DFT results

β-Si₃N₄(0001) termination carrying 6.0 NH₂ + 6.0 NH per nm², surface N atom (bonded to 2 Si, and to Hf of the adsorbate; 1.5 Å below the adsorbate-free surface's top heavy atom) beside the adsorbed product of the step N-H* + N-HfCl3* → (N)2HfCl2* + HCl (earlier: HfCl4 binds at N-H and loses Cl as HCl), surface coverage 0.67 nm⁻² by r2SCAN+rVV10 (remark: the product may have lower forms) => minimum bond distance r_min(N–Si) 1.68 angstrom, largest bonded N–Si distance 1.69 angstrom, distance from surface N to the bonded Hf atom of the adsorbate 2.06 angstrom